Relaxed structures from a DFT study of Ca on Mg's site in MgZn3Se4 (P-43m)

They can include metastable forms and reference structures, such as a clean host or a free molecule. Learned potentials proposed many of the starting structures, and made any amorphous part.

A periodic cell (CaMg5Se24Zn18, charge +1, net moment 1 μB), relaxed in DD-RSH-CAM with forces of up to 0.15 eV/Å left:
48
Lattice="-5.7376 -5.7376 5.7376 -5.7376 5.7376 5.7376 -5.7376 0 -11.4751" pbc="T T T"
Se -7.151 1.42 -7.236
Mg -5.697 -0.016 -5.762
Zn -8.547 -2.824 -5.744
Zn -8.548 2.812 -5.748
Se -7.154 -1.426 -4.271
Se -10.001 1.455 -4.289
Se -9.883 -4.164 -4.167
Zn -14.294 0.025 -2.912
Zn -8.593 0.006 -2.874
Zn -2.902 -0.02 -2.925
Zn -11.449 -2.817 -2.826
Zn -11.458 2.827 -2.84
Se -4.259 -1.47 -1.475
Se -7.188 1.472 -1.481
Se -9.996 4.256 -1.474
Se -7.177 -4.261 -1.45
Se -10.001 -1.41 -1.434
Se -12.93 1.43 -1.432
Mg -5.738 -0.002 -0.058
Zn -8.599 -2.858 -0.015
Mg -11.463 0.002 0.037
Zn -8.599 2.848 -0.011
Se -10.019 -4.259 1.428
Se -7.201 -1.414 1.408
Se -4.257 1.425 1.409
Se -7.201 4.26 1.449
Se -12.941 -1.469 1.453
Se -10.009 1.471 1.46
Zn -5.742 -2.812 2.801
Zn -5.747 2.815 2.806
Zn -11.471 -2.875 2.853
Zn -14.299 -0.019 2.904
Zn -8.605 0.003 2.851
Zn -2.887 -0.002 2.875
Zn -11.465 2.861 2.861
Se -7.315 -4.158 4.135
Se -4.132 4.13 4.124
Se -4.291 -1.477 4.289
Se -10.046 -1.424 4.251
Se -7.195 1.454 4.263
Zn -8.652 -2.825 5.718
Mg -11.498 -0.01 5.743
Mg -5.729 0.03 5.724
Zn -8.636 2.826 5.726
Se -7.167 -1.485 7.164
Se -10.041 1.432 7.202
Se -7.282 4.161 7.282
Ca -11.444 0.016 11.433

A periodic cell (CaMg5Se24Zn18), relaxed in DD-RSH-CAM:
48
Lattice="-5.7376 -5.7376 5.7376 -5.7376 5.7376 5.7376 -5.7376 0 -11.4751" pbc="T T T"
Se -10.034 -1.466 -7.175
Se -7.172 1.435 -7.226
Mg -5.715 -0.002 -5.765
Zn -8.561 -2.824 -5.728
Zn -8.567 2.822 -5.747
Se -7.159 -1.422 -4.272
Se -10.01 1.457 -4.28
Se -9.889 -4.155 -4.153
Se -13.039 4.145 -4.169
Zn -5.733 -2.863 -2.866
Zn -14.31 -0.014 -2.896
Zn -8.6 0.007 -2.873
Zn -2.907 0.003 -2.92
Zn -11.464 -2.818 -2.833
Zn -11.474 2.815 -2.829
Se -4.261 -1.465 -1.468
Se -7.192 1.472 -1.474
Se -10.004 4.262 -1.468
Se -7.174 -4.257 -1.43
Se -10.012 -1.412 -1.433
Se -12.946 1.43 -1.426
Zn -8.604 -2.847 -0.004
Mg -11.48 0.003 0.04
Mg -5.73 0.005 -0.044
Zn -8.605 2.858 -0.005
Se -10.034 -4.256 1.423
Se -7.198 -1.413 1.426
Se -4.262 1.432 1.42
Se -12.949 -1.466 1.462
Se -10.017 1.471 1.466
Se -7.207 4.261 1.462
Zn -5.743 -2.818 2.825
Zn -5.734 2.818 2.823
Zn -11.475 -2.863 2.858
Zn -14.303 0.003 2.912
Zn -8.608 0.006 2.865
Zn -2.9 -0.015 2.89
Se -7.318 -4.156 4.145
Se -4.176 4.153 4.167
Se -10.05 -1.422 4.266
Se -7.199 1.458 4.272
Ca -5.741 -5.721 5.74
Zn -8.647 -2.825 5.719
Mg -5.737 0.014 5.735
Zn -8.644 2.821 5.738
Mg -11.496 -0.003 5.759
Se -7.177 -1.467 7.169
Se -10.038 1.434 7.218

A periodic cell (CaMg5Se24Zn18, charge -2), relaxed in DD-RSH-CAM:
48
Lattice="-5.7376 -5.7376 5.7376 -5.7376 5.7376 5.7376 -5.7376 0 -11.4751" pbc="T T T"
Se -7.236 -1.476 -9.971
Se -9.946 -1.158 -7.262
Se -7.103 1.533 -7.235
Zn -9.217 -3.47 -6.318
Mg -11.425 0.099 -5.77
Zn -8.569 2.843 -5.763
Mg -5.845 -0.045 -5.721
Se -12.827 -1.493 -4.38
Se -7.294 -1.524 -4.349
Se -9.975 1.513 -4.252
Se -9.833 -4.193 -3.997
Zn -3.043 -0.018 -2.968
Zn -5.838 -2.787 -2.889
Zn -14.231 -0.033 -2.947
Zn -8.519 -0.008 -2.915
Zn -11.45 2.909 -2.865
Zn -11.366 -2.757 -2.815
Se -15.635 -1.553 -1.576
Se -4.342 -1.446 -1.455
Se -12.816 1.406 -1.514
Se -7.182 1.488 -1.452
Se -7.172 -4.219 -1.362
Se -9.96 -1.339 -1.389
Se -10.019 4.279 -1.392
Mg -5.801 -0.023 0.046
Zn -8.616 2.845 0.023
Zn -8.559 -2.752 0.082
Mg -11.462 0.045 0.073
Se -4.277 1.532 1.336
Se -10.105 -4.241 1.356
Se -12.951 -1.435 1.483
Se -10.028 1.509 1.523
Se -7.221 4.282 1.472
Se -7.105 -1.503 1.564
Zn -8.542 -0.003 2.803
Zn -2.833 0.17 2.802
Zn -5.71 2.837 2.839
Zn -11.467 -2.856 2.859
Zn -14.274 -0.01 3.026
Zn -5.21 -3.418 3.439
Se -7.503 -4.182 4.064
Se -10.078 -1.35 4.223
Se -7.209 1.513 4.259
Zn -8.653 -2.758 5.641
Ca -5.692 -5.51 5.658
Zn -8.61 2.921 5.711
Mg -11.495 0.023 5.778
Se -9.912 1.401 7.103

A periodic cell (CaMg5Se24Zn18, charge -1, net moment 1 μB), relaxed in DD-RSH-CAM:
48
Lattice="-5.7376 -5.7376 5.7376 -5.7376 5.7376 5.7376 -5.7376 0 -11.4751" pbc="T T T"
Se -7.162 1.398 -7.253
Se -10.011 -1.46 -7.185
Mg -5.701 -0.014 -5.793
Zn -8.518 2.804 -5.758
Zn -8.535 -2.825 -5.733
Se -7.138 -1.412 -4.279
Se -10.011 1.449 -4.304
Se -9.885 -4.122 -4.162
Zn -14.311 -0.022 -2.891
Zn -8.589 0.021 -2.887
Zn -2.897 -0.025 -2.936
Zn -11.479 -2.823 -2.837
Zn -11.47 2.795 -2.848
Se -4.268 -1.48 -1.483
Se -7.179 1.477 -1.471
Se -9.989 4.268 -1.507
Se -7.157 -4.21 -1.387
Se -10.01 -1.397 -1.444
Se -12.937 1.417 -1.427
Mg -5.721 0.002 -0.054
Zn -8.616 -2.82 0.011
Zn -8.618 2.862 -0.027
Mg -11.497 -0.012 0.052
Se -10.017 -4.288 1.411
Se -7.186 -1.4 1.43
Se -4.26 1.429 1.411
Se -7.192 4.26 1.429
Se -12.945 -1.469 1.482
Se -10.01 1.457 1.454
Zn -11.461 -2.877 2.833
Zn -5.73 -2.803 2.827
Zn -2.855 -0.041 2.835
Zn -5.733 2.822 2.813
Zn -11.476 2.858 2.846
Zn -8.623 -0.015 2.864
Zn -14.26 0.061 2.906
Se -7.314 -4.166 4.115
Se -7.194 1.43 4.239
Se -4.19 4.148 4.18
Se -10.048 -1.446 4.281
Ca -5.745 -5.689 5.746
Zn -8.622 -2.841 5.723
Mg -5.734 0.01 5.718
Zn -8.632 2.793 5.698
Mg -11.477 0.01 5.755
Se -7.175 -1.456 7.15
Se -10.035 1.443 7.224
Se -7.285 4.102 7.246
